First-principles data

ordered Ba0.5Sr1.5Pd (C2/m) by r²SCAN+rVV10 → electrons per atom (filled shells, Ba 5p) 6.0, band centre from the Fermi level (filled shells, Ba 5p) -14.07 eV, electrons per atom (filled shells, Pd 4d) 9.7, band centre from the Fermi level (filled shells, Pd 4d) -2.78 eV
YCu2GaAl (Imm2) by r2SCAN → formation energy -0.43 eV/atom
Na4ScPa3Te8 (R-3m) by r²SCAN+rVV10 → sizes of spin moments (with spin-orbit coupling, Sc) 0.19 μB, sizes of spin moments (with spin-orbit coupling, Pa) 1.32 μB
NiCo2MnTe6 (R3) by HSE06 → calculated band gap 0.00 eV
Ca2Zn6Si3 (P-62m) by r2SCAN → resistivity times mean free path along worst axis 54.1 ×10⁻¹⁶ Ω m²
SrYAgS3 (Cmcm) by r2SCAN → electron effective mass 0.78 m_e
CsBaSb (P4/nmm) by r²SCAN+rVV10 shifted to the HSE06 gap → refractive index at 589 nm (across c) 3.28, refractive index at 589 nm (along c) 3.19
Ca8Ga2Al (C2/m) by r2SCAN → volume 31.3 Å³/atom
BaPb4S5 (Immm) by r²SCAN+rVV10 shifted to the HSE06 gap → refractive index at long wavelengths 3.22, electronic permittivity 10.4, refractive index at 589 nm 3.89, birefringence at long wavelengths 0.134, birefringence at 589 nm 0.296, onset of direct absorption at 1 per μm 1.71 eV
NpSnCl5 (P2_1/m) by r²SCAN+rVV10 → calculated least direct gap 1.80 eV, calculated band gap with spin-orbit coupling 1.48 eV
CdZn7Se8 (F-43m) by r2SCAN → mean Bader charge (Cd) 0.79 e, mean Bader charge (Zn) 0.84 e, mean Bader charge (Se) -0.83 e
Nb2BC (Cmcm) by r2SCAN → reflectance (450 nm) 51 %, reflectance (550 nm) 50 %, reflectance (633 nm) 49 %, reflectance (650 nm) 48 %
Pu2ClF6 (Immm) by r²SCAN+U → magnetic moment 1.00 μB/atom
K3AgPb2O6 (C2/m) by r²SCAN shifted to the HSE06 gap → calculated onset above band gap 0.49 eV, onset of direct absorption at 10 per μm 3.45 eV, direct absorption at 589 nm 1.4 per μm, efficiency of an ideal solar cell 0.5 μm thick by direct absorption 18.1 %
Cs2KCr2Cl7 (I4/mmm) by r²SCAN+U+rVV10 → formation energy -1.84 eV/atom
Sc4PdAg2Al (R-3m) by r2SCAN → width of hyperbolic range 0.00 eV, mean interband ε2 from 800 to 2500 nm 26
LaAc2ThP4 (P2/m) by r²SCAN+rVV10 → states at the Fermi level 0.24 per eV per atom
Rb2PbSeS (P2_1/m) by r²SCAN+rVV10 → mean Bader charge (Rb) 0.80 e, mean Bader charge (Pb) 0.70 e, mean Bader charge (Se) -1.10 e, mean Bader charge (S) -1.20 e
CdInSbTe (R3m) by r²SCAN+rVV10 → shear modulus 18.0 GPa, Young's modulus 47.5 GPa, Poisson ratio 0.32, density 5.70 g/cm³, hydrostatic bulk modulus 44.0 GPa, universal anisotropy index 0.78
Pd4Pt3Ga (C2/m) by r2SCAN → reflectance (450 nm) 62 %, reflectance (550 nm) 67 %, reflectance (633 nm) 69 %, reflectance (650 nm) 70 %
Sc2NiSn (P2_1/m) by r2SCAN → electrons per atom (filled shells, Sn 5p) 3.4, band centre from the Fermi level (filled shells, Sn 5p) -2.75 eV
HfMnPt6 (P4/mmm) by r2SCAN → bulk modulus 236 GPa
Ca3Pt2Ge3 (Cmcm) by r2SCAN → absorption of a small sphere in water (400 to 700 nm) 18 μm²/μm³, absorption of a small sphere in water (700 to 1350 nm) 8.8 μm²/μm³
Mg2Pt4AlSi3 (P-4m2) by r2SCAN → interband ε2 (0.5 eV) 68, interband ε2 (0.75 eV) 51, interband ε2 (1 eV) 35, interband ε2 (1.25 eV) 29, interband ε2 (1.5 eV) 22, interband ε2 (2 eV) 14